* Ca3Ag3As2P (P-62m): HSEsol (remark: doubtful: it includes the strain energy of another functional's geometry) energy relative to the composition-weighted average of CaAgAs and CaAgP in their P-62m forms 6.238 meV atom⁻¹